{"compound": "4H-silicon carbide", "system": "Ni atom occupying a C lattice site, 4H, Ni_C(k), q = +2, Ni atom relaxed off-site, akin to an Ni_i–vacancy complex", "method": "HSE06 (partly with r2SCAN force constants) + T-matrix", "remark": "not checked against measurements; the defect's scattering is probably a little low; a charged defect's resonance can depend on the cell's size; from a small supercell, whose images affect the defect strongly", "lowest-lying phonon scattering resonance frequency, phase-shift derived, sharp or broad [THz]": 3.5}
{"compound": "aluminum nitride", "system": "Ta atom occupying an Al lattice site, q = +2", "method": "r2SCAN + T-matrix", "remark": "not checked against measurements; the defect's scattering is probably a little low; a charged defect's resonance can depend on the cell's size", "lowest-lying phonon scattering resonance frequency, phase-shift derived, sharp or broad [THz]": 3.4}
{"compound": "zinc-blende GeSi", "space_group": "F-43m", "system": "Mg on Si's site, ordered model, neutral, 2 unpaired electrons", "method": "HSE06 (partly with r2SCAN force constants) + T-matrix", "remark": "not checked against measurements; leaves out scattering by the defect's spin or reorientation; the change in the bonds probably reaches beyond the atoms calculated; rough, as its electronic state depends on the k-points; the real, disordered material conducts heat much less well", "lowest-lying phonon scattering resonance frequency, phase-shift derived, sharp or broad [THz]": 2.0}
{"compound": "MgO", "space_group": "Fm-3m", "system": "K on Mg's site, charge -1", "method": "r2SCAN + T-matrix", "remark": "not checked against measurements; the defect's scattering is probably a little low; a charged defect's resonance can depend on the cell's size", "lowest-lying phonon scattering resonance frequency, phase-shift derived, sharp or broad [THz]": 7.0}